First-principles data

1. amorphous Al2O3 bearing 7.2 OH groups per square nanometer, surface Al atom (bonded to 4 O, and to O of the adsorbate; 1.8 Å below the adsorbate-free surface's top heavy atom) beside intact adsorbed BuPO3H2, adsorbate coverage of 0.45 per nm²: r2SCAN ΔSCF on r2SCAN+rVV10 geometries (remark: its lab check passed, but had no case like this; one small patch, and a learned potential made the glass; the surface is metastable, as it has a lower form; its calibration, in a metal, may not carry over) EB(Al 2p3/2) (adsorbate-free surface E_vac = 0, calibrated to one experimental line) 79.84 eV
2. F/AlN(0001) at θ = 0.75 F per surface Al, surface Al atom (bonded to 3 N; 2.1 Å below the adsorbate-free surface's top heavy atom) beside intact adsorbed AlMe3, adsorbate coverage of 1.00 per nm²: r2SCAN ΔSCF on r2SCAN+rVV10 geometries (remark: its lab check passed, but had no case like this; the slab has an unscreened polarization field; the slab's own field lowers the top's lines by roughly 0.55 eV against the substrate's; its calibration, in a metal, may not carry over; a bond of the surface opens) EB(Al 2p3/2) (adsorbate-free surface E_vac = 0, calibrated to one experimental line) 80.79 eV